Calculated properties

Q: What does GAM give for a neutral molybdenum self-interstitial (Moᵢ) in orthorhombic Mo1 O4 P1 in No. 63 (relative to the pure elements, supercell of 48 atoms) (remark: not the ground state; doubtful: it includes the strain energy of another functional's geometry)?
A: The ΔE_f is 6.09 eV.

Task: estimate the r²SCAN result for A-gadolinia.
Answer: highest spin moment of any atom 6.750 μ_B

Q: What does GGA-PBEsol give for orthorhombic Co6 Nb5 Pt1 in No. 71?
A: The average DOS within approximately ±0.4 eV of the Fermi level is 1.096 states/eV per atom.

Task: estimate the r²SCAN result for Te substituting for Ga in chalcopyrite AgGaSe2 in I-42d (10% Te).
Answer: net magnetic moment of the simulation cell (spin only) 1 μ_B and highest spin moment of any atom 0.285 μ_B

Q: What does r²SCAN give for arsenic substituting for tin (AsSn) (site 1 of 4) in monoclinic ordered Sn₀.₄Ge₀.₆ in No. 8 (1 out of 12)?
A: The substitutional energy is 0.53 eV.

Q: What does GGA-PBEsol give for rhombohedral Lu1 O2 Sc1 in No. 166?
A: The bulk modulus is 130 GPa.

Task: estimate the r²SCAN result for the (110) face of monoclinic Ge2 Pt5 in No. 15 (9.9-Å-thick slab).
Answer: calculated energy gap 0.00 eV

Q: What does r2SCAN+D3(BJ) give for TaMoTe4 in Pmn21?
A: The volume per atom is 25.8 Å³ per atom.